Simulation summary

DFT (r2SCAN) predicts that MnNi6Cu5 in P2/m, monoclinic has a plasma frequency of 5.34 eV, a rms Fermi velocity of 4.03 ×10⁵ m/s, a resistivity times mean free path of 8.76 ×10⁻¹⁶ Ω m², a lowest plasma frequency of 5.22 eV, a highest plasma frequency of 5.56 eV and a resistivity times mean free path along best axis of 7.65 ×10⁻¹⁶ Ω m².
DFT (r2SCAN) gives SrAuZnGa2 in I-4m2, tetragonal a plasma frequency of 5.89 eV, a rms Fermi velocity of 8.13 ×10⁵ m/s, a resistivity times mean free path of 12.1 ×10⁻¹⁶ Ω m², a lowest plasma frequency of 5.80 eV, a highest plasma frequency of 6.05 eV and a resistivity times mean free path along best axis of 11.8 ×10⁻¹⁶ Ω m².
r2SCAN+rVV10 gives La6PtP2Se3 in C2/m, monoclinic a net spin moment (with spin-orbit coupling) of 0.48 μB per formula unit.
DFT (r2SCAN) gives K3NaSn2O6 in C2/m, monoclinic a nearest neighbours (Sn–O) of 2.12 Å, a nearest neighbours (Na–O) of 2.37 Å and a nearest neighbours (K–O) of 2.57 Å.
DFT (r2SCAN) gives La5Ni4 in C2/m, monoclinic an interband ε2 (0.5 eV) of 100, an interband ε2 (0.75 eV) of 56, an interband ε2 (1 eV) of 41, an interband ε2 (1.25 eV) of 34, an interband ε2 (1.5 eV) of 28 and an interband ε2 (2 eV) of 21.
DFT (r2SCAN) gives RbLu(SO4)2 in P2/c, monoclinic a mean Bader charge (Rb) of 0.92 e, a mean Bader charge (Lu) of 2.33 e, a mean Bader charge (S) of 4.08 e and a mean Bader charge (O) of -1.43 e.
r2SCAN+rVV10 predicts that C14H10N2O in P-1, triclinic has a field gradient Vzz (O) of -12.8 ×10²¹ V/m², a field gradient's asymmetry (O) of 0.71, a quadrupole coupling size (O) of 7.95 MHz and a highest NQR line (O) of 2.21 MHz.
r2SCAN+rVV10 gives K2As2Se3S in P1, triclinic an electron effective mass of 0.73 electron masses.
r2SCAN+rVV10 gives Th4GeAsTe2 in P2/m, monoclinic a states at the Fermi level per eV per atom of its element (Te 5s) of 0.006 and a states at the Fermi level per eV per atom of its element (Te 5p) of 0.058.
r2SCAN+U gives Pb2MnTeO6 in Fm-3m a sizes of spin moments (with spin-orbit coupling, Mn) of 4.16 μB.
DFT (r2SCAN) gives CaPtCd2 in Pnma, orthorhombic a plasma frequency of 3.88 eV, a rms Fermi velocity of 5.26 ×10⁵ m/s, a resistivity times mean free path of 18.4 ×10⁻¹⁶ Ω m², a lowest plasma frequency of 3.57 eV, a highest plasma frequency of 4.39 eV and a resistivity times mean free path along best axis of 15.0 ×10⁻¹⁶ Ω m².
DFT (r2SCAN) predicts that Li3BaP2 in C2/m, monoclinic has a formation energy of -0.96 eV per atom.
DFT (r2SCAN) gives Fe3Co4Rh in P4/mmm, tetragonal a magnetic moment of 2.16 μB per atom.
DFT (r2SCAN) gives Sr4HgF10 in I4/m, tetragonal a field gradient Vzz (Sr) of 0.62 ×10²¹ V/m², a field gradient's asymmetry (Sr) of 0.82, a quadrupole coupling size (Sr) of 4.61 MHz and a highest NQR line (Sr) of 0.725 MHz.
r2SCAN+U gives Rb2PuSi3O9 in P63/m, hexagonal a mean Bader basin volume (Rb) of 27.2 Å³, a mean Bader basin volume (Pu) of 16.3 Å³, a mean Bader basin volume (Si) of 2.8 Å³ and a mean Bader basin volume (O) of 17.6 Å³.
DFT (r2SCAN) gives ReAl6 in Cmcm a states at Fermi level with spin-orbit coupling of 0.20 per eV per atom.